DFT results

crystal & symmetry & method & band gap energy Eg at T = 300 K (phonons calculated with r2SCAN) [eV] \\
\hline
defect chalcopyrite zinc gallium telluride & I-4, #82 & HSE06's gap, shifted by Allen-Heine-Cardona theory (r²SCAN) and a learned potential's expansion (of a structure that only it relaxed) & 1.73 \\